DFT results

formula & system & functional & remark & excess stress per surface in the direction of the 7.11 Å cell edge (positive values tensile) [N/m] & excess stress per surface transverse to the 7.11 Å cell edge (positive values tensile) [N/m] & unsigned excess shear stress τ per film face along the cell's 7.11 Å side [N/m] \\
\hline
a free-standing (111) film of 5 cation layers cut from polar orthorhombic (Pca21) HfO2 & polar axis c, with 2 × (F⁻ added on the positive face and O replaced by F on the negative face) per 45 Å² cell & r2SCAN+rVV10 & not checked against measurements; includes the effect of the field from its faces' net charge & 3.37 & 3.13 & 1.24 \\